First-principles data

Within PET-OMat-S (machine-learned potential), substitutional arsenic on the sulfur site (next to 1 Cd and 3 Zn) in trigonal Zn$_{2}$Cd$_{4}$S$_{3}$Se$_{3}$ [P3m1, no. 156] (1-in-9 replacement) is found to have a substitution energy of 1.55 eV.

Within PET-OMAD-S (machine-learned potential), In substituting for Zn in LiZnSb [Cmc21] (1 in 8) is found to have a substitution energy of 0.48 eV.

Within r2SCAN meta-GGA, Sb substituting for Si (site 4 of 5) in Sn3Si5 [P1] (1 in 20) (remark: doubtful: it includes the strain energy of another functional's geometry) is found to have a substitution energy of 0.28 eV.

Within DFT (PBEsol), Br substituting for S in MgCdSSe [R3m] (1 in 7) is found to have a substitution energy of 0.87 eV.

Within DFT (PBE), substitutional fluorine on the oxygen site (site 2 of 3) in tetragonal ordered Mg$_{0.75}$Cd$_{0.25}$O [P4/mmm, no. 123] (-1% (001) epitaxial strain, dopant fraction 1/16) is found to have a substitution energy of 0.64 eV.

Substitutional bismuth on the germanium site (site 1 of 2) in tetragonal ordered Sn$_{0.25}$Ge$_{0.75}$Se$_{2}$ [P$\bar{4}$, no. 81] (1-in-6 replacement) was studied in PW91 (remark: doubtful: it includes the strain energy of another functional's geometry), where its substitution energy equals 1.00 eV.

V substituting for Ti in HfZrTiN3 [P3m1] (under +3% of biaxial strain in the (0001) plane, 1 in 4) was studied in SevenNet-l3i5 (machine-learned potential), where its substitution energy equals 1.74 eV.

Substitutional manganese on the ruthenium site in orthorhombic ruthenium diboride (1-in-8 replacement) was studied in r2SCAN meta-GGA, where its substitution energy equals 0.13 eV.

Within PET-OMat-S (machine-learned potential), Zn substituting for In (site 2 of 2) in In2Ga3AlN6 [P3m1] (1 in 8) is found to have a substitution energy of 0.26 eV.

Substitutional bismuth on the tellurium site in a sheet of molybdenum(IV) telluride (MoTe$_{2}$) (1-in-24 replacement) was studied in DFT (PBE) (remark: doubtful: it includes the strain energy of another functional's geometry), where its substitution energy equals 1.48 eV.

Substitutional indium on the germanium site (site 5 of 5) in monoclinic germanium carbide (GeC) [Cm, no. 8] (1-in-15 replacement) was studied in r2SCAN meta-GGA, where its substitution energy equals 2.36 eV.

Substitutional chlorine on the boron site (site 2 of 3) in hP12-tungsten diboride [P6$_{3}$/mmc, no. 194] (1-in-32 replacement) was studied in DFT (PBE), where its substitution energy equals 8.69 eV.

Substitutional aluminum on the tin site in half-Heusler hafnium nickel stannide [F$\bar{4}$3m, no. 216] (1-in-8 replacement) was studied in PET-OMat-S (machine-learned potential), where its substitution energy equals 0.33 eV.

Al substituting for Cd in wurtzite CdTe [P63mc] (1 in 18) was studied in PET-OMat-S+D3(BJ) (machine-learned potential), where its substitution energy equals 0.31 eV.

Within SevenNet-l3i5 (machine-learned potential), substitutional chlorine on the sulfur site in trigonal Sn$_{2}$MgSSe$_{2}$ [P$\bar{3}$m1, no. 164] (1-in-4 replacement) is found to have a substitution energy of -0.29 eV.

Substitutional gallium on the cadmium site in tetragonal tin cadmium selenide (SnCdSe$_{2}$) [P4/mmm, no. 123] (1-in-8 replacement) was studied in r2SCAN meta-GGA (remark: doubtful), where its substitution energy equals 0.38 eV.

Substitutional zinc on the silicon site in monoclinic ordered Pt$_{2}$Ge$_{0.5}$Si$_{0.5}$ [C2/m, no. 12] (1-in-4 replacement) was studied in r2SCAN meta-GGA (remark: doubtful: it includes the strain energy of another functional's geometry), where its substitution energy equals 1.06 eV.

Within r2SCAN meta-GGA, substitutional sodium on the calcium site in tetragonal calcium magnesium fluoride (CaMgF$_{4}$) [P4/mmm, no. 123] (1-in-4 replacement) is found to have a substitution energy of 7.14 eV.

Substitutional gallium on the silicon site (next to 3 Co, 1 Ni and 1 Si) in monoclinic hafnium cobalt nickel silicide (HfCoNiSi$_{2}$) [C2/m, no. 12] (1-in-12 replacement) was studied in DFT (PBEsol), where its substitution energy equals 1.20 eV.

Substitutional germanium on the gallium site in hexagonal Co$_{3}$Ga intermetallic [P6$_{3}$/mmc, no. 194] (1-in-6 replacement) was studied in DFT (PBEsol), where its substitution energy equals 0.01 eV.

Within DFT (PBE), substitutional arsenic on the germanium site in orthorhombic ordered Si$_{0.5}$Ge$_{0.5}$ [Imm2, no. 44] (-1% biaxial strain in the (001) plane ({100} in the parent tetragonal cell), 1/16 doping) is found to have a substitution energy of 0.32 eV.

Within PET-OMat-S+D3(BJ) (machine-learned potential), Al substituting for Sn in Sn2PtSe6 [P-3m1] (1 in 8) is found to have a substitution energy of -0.77 eV.

Within DFT (PBE), substitutional silicon on the boron site in tetragonal CuBS$_{2}$ [I$\bar{4}$2d, no. 122] (1-in-8 replacement) (remark: doubtful: it includes the strain energy of another functional's geometry) is found to have a substitution energy of 1.72 eV.

Within DFT-LDA, substitutional silver on the yttrium site in B2 YMg (1-in-16 replacement) (remark: doubtful: it includes the strain energy of another functional's geometry) is found to have a substitution energy of 0.48 eV.

Substitutional tellurium on the iodine site (site 1 of 2) in triclinic Sc$_{8}$P$_{3}$I$_{3}$ [P$\bar{1}$, no. 2] (1-in-6 replacement) was studied in r2SCAN meta-GGA (remark: doubtful: it includes the strain energy of another functional's geometry), where its substitution energy equals -1.23 eV.

Within DFT (PBEsol), substitutional scandium on the hafnium site in L12 Ir$_{3}$Hf (1-in-8 replacement) is found to have a substitution energy of 0.87 eV.

Si substituting for In in AuIn2 [Fm-3m] (1 in 16) was studied in DFT (PBEsol), where its substitution energy equals 0.81 eV.

Within PET-MAD-S 1.6 (machine-learned potential), Bi substituting for W (site 1 of 2) in NbW2MoS8 [P3m1] (1 in 6) (remark: doubtful: it includes the strain energy of another functional's geometry) is found to have a substitution energy of 5.08 eV.

Substitutional lead on the bismuth site in hexagonal bismuth vanadium sulfide (BiVS$_{4}$) [P$\bar{6}$m2, no. 187] (1-in-4 replacement) was studied in r²SCAN+rVV10 (remark: doubtful: it includes the strain energy of another functional's geometry), where its substitution energy equals 0.88 eV.

Within MACE-MPA-0 (machine-learned potential), S substituting for Se in WMoSe2Te2 [P-6m2] (1 in 8) (remark: doubtful: it includes the strain energy of another functional's geometry) is found to have a substitution energy of -0.10 eV.

Within PET-OMAD-S (machine-learned potential), substitutional lead on the antimony site (site 2 of 2) in rhombohedral platinum bismuth antimonide (PtBiSb) [R3, no. 146] (1-in-8 replacement) is found to have a substitution energy of 0.65 eV.

Within PET-OMat-S (machine-learned potential), substitutional bismuth on the selenium site (next to 3 Ge) in a sheet of GeSb$_{2}$Se$_{4}$ (1-in-16 replacement) is found to have a substitution energy of 1.18 eV.